Crystal; Symmetry; Case; Functional; Calculated smallest direct gap [eV]
BiSbTe2Se2; Cm, No. 8; at a pressure of 0.5 GPa; AK13; 0.612